According to r2SCAN, a (110)-oriented surface of cubic TiAu2Al (Fm-3m) (11.3 Å thick film) has a density of states within about 0.2 eV of the Fermi level of 0.709 states/eV per atom.

At the PBEsol level, the (110) surface of Ir2Si (Fm-3m) (11.9 Å film) (remark: doubtful) shows a density of states within about 0.2 eV of the Fermi level of 0.813 states/eV per atom.

According to HSE06, a (10-10)-oriented surface of hexagonal Ir2B3 (P6_3/mmc) (8.0 Å thick film) has a density of states within about 0.2 eV of the Fermi level of 0.162 states/eV per atom.

At the HSE06 level, the (010) surface of CoCu2Al (C2/m) (4.0 Å film) (remark: doubtful) shows a density of states within about 0.2 eV of the Fermi level of 0.331 states/eV per atom.